Computed values

| Formula | Space group | System | Method | Remark | Result |
|---|---|---|---|---|---|
| ordered Sn0.125Ge0.125Si0.75 | Pm | ε_[010] = +1.5%, uniaxial | GFN1-xTB (tight binding) | - | mean atomic volume 23.4 Å3/atom |
| SnSi2CGe2 | Imm2 | under biaxial strain of -1% in the (001) plane | DFT (PBEsol) | - | distance from C to its farthest first-shell neighbor 2.251 angstrom; lattice strain Δd/d0 of the (001) planes 0.862 % |
| RbCo2F7 | Cmmm | - | PBE+U | - | magnetic moment 0.00 μB/atom |
| ordered Ge0.25Si0.75O2 | C2 | ε_[001] = -3%, uniaxial | rigid-ion Morse (force field) | - | mean atomic volume 13.9 Å3/atom |
| GaAlN2 | P4/mmm | - | r2SCAN meta-GGA | - | K0 261 GPa |
| Ta3NbC4 | Pm-3m | +1.6% biaxial strain in the (001) plane | r2SCAN meta-GGA | doubtful: it includes the strain energy of another functional's geometry | strain energy per atom 12.68 meV per atom |
| NaCoO2 | Pmmn | +1% uniaxial strain along [001] | MACE-MPA-0+D3(BJ) (machine-learned potential) | - | strain energy per atom 0.497 meV per atom; uniaxial stress (tension positive) 1.506 GPa |
| ordered Mg0.5Zn0.5Se | R3m | +1.5% equibiaxial strain in (0001), other strain components zero | DFT-LDA | - | min. optical phonon freq. at Γ (imag. as negative) 52.92 cm^-1 |
| Y3InN4 | R-3m | - | r2SCAN meta-GGA | - | formation energy -1.51 eV atom⁻¹ |
| ordered ZnS0.25Se0.75 | Cc | - | r2SCAN meta-GGA | - | formation energy -0.87 eV atom⁻¹ |
| ordered W0.5Mo0.5Te2 | P21/m | under biaxial strain of +1.2% in the (001) plane | rVV10 | - | calculated bandgap 0.00 eV |
| GeZnO2 | Cmmm | - | rSCAN | - | me* 0.33 mₑ |
| TaMoO4 | Pm | - | rev-vdW-DF2 | - | formation energy -2.28 eV atom⁻¹ |
| CoNiSi | F-43m | - | DFT (PBEsol) | without LO-TO splitting | ω_max(Γ) 335 cm^-1 |
| VCo2 | P-3m1 | - | PET-OMat-S (machine-learned potential) | - | formation energy 0.06 eV atom⁻¹ |
| KH2PO3S | Cm | +1% biaxial strain in the (010) plane, other dimensions held | DFT (PBEsol) | without LO-TO splitting | ω_max(Γ) 2293 cm^-1 |